First-principles data

Formula, Symmetry, Case, Theory, Remark, Result
gaseous GeF3, -, name: trifluorogermyl radical, G0W0@ωB97X-D3(BJ)//ωB97X-D3(BJ), not checked against measurements, "IE of occupied level 1, numbered from the top with degenerate levels merged 11.7 eV; IE of occupied level 2, numbered from the top with degenerate levels merged 15.5 eV; IE of occupied level 3, numbered from the top with degenerate levels merged 15.7 eV; IE of occupied level 4, numbered from the top with degenerate levels merged 16.1 eV; IE of occupied level 5, numbered from the top with degenerate levels merged 16.4 eV; IE of occupied level 6, numbered from the top with degenerate levels merged 17.0 eV"
amorphous indium zinc oxide (In:Zn = 1:5 in atomic ratio) with interstitial hydrogen, -, S2 (150-atom structural model), r2SCAN + transition-state theory, a learned potential made the glass; not checked against measurements, proton-to-deuteron diffusion coefficient ratio at 100 °C 1.4; proton-to-deuteron diffusion coefficient ratio at 200 °C 1.3; proton-to-deuteron diffusion coefficient ratio at 300 °C 1.3
HfO2, "Pca2_1, #29", "defect pair of a substitutional Al impurity at the Hf site and H at an interstitial site, charge -1, spin 1/2, about C1 symmetry, nucleus: Hf with 7 O at 2.03 to 2.27 Å, 5.91 Å from the atom with the most spin", HSE06, this charge is never the stable one; the electron may be partly the host's own, net spin within the atom's Voronoi cell 0.004 electrons; atomic d spin population ρd (PAW sphere) 0.003 electrons
Al(CH3)3–I bond-breaking step Al(CH3)3I* → Al(CH3)3* + I* on Al-terminated D023-ZrAl3(110), -, -, harmonic transition-state theory on RPBE//rev-vdW-DF2, "an adsorbate has partly split; only an estimate, as no saddle converged", log10 of the forward rate constant in s⁻¹ at 200 °C 11.9; log10 of the forward rate constant in s⁻¹ at 300 °C 12.1; log10 of the forward rate constant in s⁻¹ at 400 °C 12.2
amorphous oxide of In and Ga in the atomic ratio 1:5, -, "H atom (neighbours Ga at 1.67 Å (which has 4 O), Ga at 1.90 Å (4 O); nearest O at 2.28 and 2.36 Å) at an O vacancy holding two H (charge 0; as two H on metals; the missing O was bonded to 3 Ga; nearest metals Ga at 2.0 Å, Ga at 2.1 Å, Ga at 2.5 Å, Ga at 3.4 Å and In at 3.5 Å)", r²SCAN, "such values missed their lab check, which had only other elements; a learned potential made the glass", quadrupolar coupling C_Q(²H) 0.047 MHz; η (EFG) 0.62
amorphous Hf2Si2O5N2, -, "reaction Hf-O + NH3 → Hf-NH2 + H-O of one molecule with one Hf-O bond, at one 2.24 Å bond picked for a low transition state, with the attacked Hf bonded to 6 O, and the leaving O to 1 Si and 2 Hf at angles of 98° and 142° to the bond", rev-vdW-DF2 on r2SCAN+rVV10 geometries, the same calculation in r2SCAN+rVV10 missed its lab check on reaction energies; a learned potential made the glass; other bonds change too; the search is unsure in glasses with a metal; includes a lasting rearrangement of the glass, E(product) − E(empty glass) − E(free molecule) -0.35 eV
a-SiO2 functionalized with OH at 4.1 groups/nm², -, "intact adsorbed HNEtMe, areal coverage of 0.69 per square nanometer", r2SCAN on r2SCAN+rVV10 geometries, "one small patch, and a learned potential made the glass; the surface is metastable, as it has a lower form; at best metastable, as a reacted form is lower", adsorbate-induced VL shift vs. the surface before adsorption -0.34 eV
TiSi, "Pnma, #62", "Pd diffusion by exchange with a vacancy, replacing titanium, paired with a titanium vacancy, with b < c < a", PBEsol on r2SCAN geometries, not checked against measurements; activation energies built on it missed their lab check, "migration energy along [010] 3.26 eV; upper bound on the migration barrier for three-dimensional diffusion 3.74 eV; highest saddle-point energy for solute jumps, relative to the most stable solute–vacancy pair 1.41 eV"
amorphous InGaZnO4 with 6.9 OH per nm², -, "band of the scissor of CH2 bonded to C and N (mixed with the antisymmetric deformation of CH3 bonded to C; 2 modes per cell) at the reacting site before the step O-SiH2(NEt2)* + H2O → O-SiH2(OH)* + HNEt2 (earlier: SiH2(NEt2)2 binds at O-H and loses NEt2 as HNEt2), 1.2 nm² cell", r2SCAN+rVV10, "not checked against measurements; one small patch, and a learned potential made the glass", "integrated IR absorption intensity per cell, polarised along the surface normal 4.3 km/mol"
the reaction N2H4* → NH2NH* + H* on Ir(111) precovered with 1.9 acac per nm², -, "1.61 nm² cell, acac: acetylacetonate", RPBE//rev-vdW-DF2, any barrier to entering the layer is left out, transition-state energy referenced to the vapor-phase reactant 0.25 eV
ordered Hf0.5Zr0.5O2, "Pc, #7", "defect pair of a substitutional N impurity at the O site and a substitutional Sc impurity at the Hf site, ordered alloy, lowest-energy configuration for each charge state", HSE06, not checked against measurements, "Ω_rel at q = 0 4.2 Å³; rate of change of formation energy with (001) in-plane biaxial tensile strain at charge 0 -23 meV/%; dE_f/dε (uniaxial stress ∥ [100], tensile ε > 0, q = 0) 54 meV/%"
rutile GeO2 (P42/mnm) with Mo at 4.17% of the Ge positions and a dopant density of 1.5 × 10²¹ /cm³, -, "periodic dopants in the neutral charge state, lattice vectors of the r2SCAN-relaxed undoped host, spin-orbit effects omitted", TASK on r2SCAN geometries, not checked against measurements; other states lie between the host-like edges, calculated gap between occupied and unoccupied bands of the doped supercell at the sampled k-points 0.529 eV